* CaTe₂ (space group I4/mcm): r2SCAN+rVV10 m_e* (DOS) 2.5 m_e, effective density of states in the conduction band at 300 K 9.6e+19 per cm³, spacing of the two lowest CBs 0.44 eV, hole effective mass m_h* 0.33 m_e, m_dh* 0.41 m_e, valence-band effective DOS at 300 K 6.7e+18 per cm³
* CaMg2Ag4Zn (space group R-3m): r2SCAN meta-GGA wavelength of the dip in reflectivity 510 nm, reflectance at the dip 59 %
* Sc₄As₂SeS (space group P2/m): r2SCAN meta-GGA (remark: metallic, and in good metals electrons carry most of the heat) K/G 1.49, longitudinal speed of sound 6.13 km s⁻¹, v_t 3.65 km s⁻¹, Debye velocity 4.04 km s⁻¹, T_D 445 K, κ_min 1.0 W/m-K
* Nb₃CoAl₂C (space group Fd3̄m): r2SCAN meta-GGA Fermi-level density of states 0.50 per eV per atom
* C₁₈H₁₁BF₂N₂O₂ (space group P2₁): r2SCAN+rVV10 m_e* (DOS) 11 m_e, effective density of states in the conduction band at 300 K 8.7e+20 per cm³, spacing of the two lowest CBs 0.00 eV, hole effective mass m_h* 3.0 m_e, m_dh* 3.9 m_e, valence-band effective DOS at 300 K 1.9e+20 per cm³
* ZnTiF₆ (space group Fm3̄m): r2SCAN meta-GGA band gap pressure coefficient -32.2 meV/GPa, calculated derivative of the band gap with respect to ln V 3.09 eV, calculated direct band gap deformation potential ∂E_g,dir/∂ln V 3.10 eV, B 96.0 GPa
* PtIn₃ (space group Pnma): r2SCAN meta-GGA hyperbolic window width 0.00 eV, average interband dielectric loss factor ε″ over the 800–2500 nm band 53
* BiP5 (space group P21/m): r2SCAN meta-GGA average QTAIM charge of Bi 0.98 e, average QTAIM charge of P -0.20 e
* Ca₂Rh₃Si (space group P6₃/mmc): r2SCAN meta-GGA worst-axis ρ_0λ 19.8 ×10⁻¹⁶ Ω m²
* RbFeTeO₆ (space group P312): r2SCAN+U main component V_zz of the EFG tensor at Te 2.85 ×10²¹ V/m², EFG asymmetry parameter η at the Te site 0.00, main component V_zz of the EFG tensor at O -10.5 ×10²¹ V/m², EFG asymmetry parameter η at the O site 0.83, magnitude of C_Q(O) 6.52 MHz, highest nuclear quadrupole resonance frequency of oxygen 1.77 MHz
* Zr₄Ir₇Sn₆ (space group Im3̄m): r2SCAN meta-GGA K_0 185 GPa
* langasite-type La₃Zn₃Ge₂SbO₁₄: r2SCAN meta-GGA average QTAIM atomic volume of La 19.3 Å3, average QTAIM atomic volume of Zn 9.8 Å3, average QTAIM atomic volume of Ge 8.3 Å3, average QTAIM atomic volume of Sb 9.0 Å3, average QTAIM atomic volume of O 14.4 Å3
* MnGa (space group I41/amd): r2SCAN meta-GGA average QTAIM charge of Mn 0.31 e, average QTAIM charge of Ga -0.31 e
* LaAuSn (space group P6₃/mmc): r2SCAN meta-GGA ε_1 at 633 nm 1.6, ε″(633 nm) 14
* CuAlI₂Cl₂ (space group C2): r2SCAN+rVV10 NN Al–Cl separation 2.17 Å, NN Cu–Cl separation 2.37 Å, NN Al–I separation 2.54 Å
* LaRhAg (space group Cmcm): r2SCAN meta-GGA Fermi-level density of states 0.52 per eV per atom
* SrPtZn (space group P4/nmm): r2SCAN meta-GGA interband ε_2 at 3 eV 12, interband ε_2 at 5 eV 3.8
* Ca2Pd3PtAl4 (space group P-4m2): r2SCAN meta-GGA Ca-3d N(E_F) per eV per Ca atom 0.39, Pd-4d N(E_F) per eV per Pd atom 0.22, Pt-5d N(E_F) per eV per Pt atom 0.31, Al-3p N(E_F) per eV per Al atom 0.53
* Sc₁₃Zr₃ (space group Amm2): r2SCAN meta-GGA volume 24.6 Å^3/atom
* Rh3PdB2 (space group C2/m): r2SCAN meta-GGA main component V_zz of the EFG tensor at Pd 0.59 ×10²¹ V/m², EFG asymmetry parameter η at the Pd site 0.82, magnitude of C_Q(Pd) 9.34 MHz, highest nuclear quadrupole resonance frequency of palladium 2.54 MHz
* NiPdZnGa (space group P4mm): r2SCAN meta-GGA per-atom electron population of the occupied Ga(4s) states 1.1, band center ε_4s − E_F of occupied Ga states -7.76 eV, per-atom electron population of the occupied Ga(4p) states 2.5, band center ε_4p − E_F of occupied Ga states -4.47 eV
* Li₂Ni₃(P₂O₇)₂ (space group P2₁/c): r2SCAN+U calculated min. direct gap 4.31 eV
* AuGeTe2 (space group Pmm2): r2SCAN+rVV10 modulus of elasticity in shear 31.1 GPa, Young's modulus 80.9 GPa, Poisson ratio (ν) 0.30, ρ 8.89 g/cm3, B 67.1 GPa, universal anisotropy 2.2
* RbInF₄·2H₂O (space group C2/c): r2SCAN meta-GGA band gap pressure coefficient 48.2 meV/GPa, calculated derivative of the band gap with respect to ln V -1.06 eV, calculated direct band gap deformation potential ∂E_g,dir/∂ln V -1.52 eV, B 21.9 GPa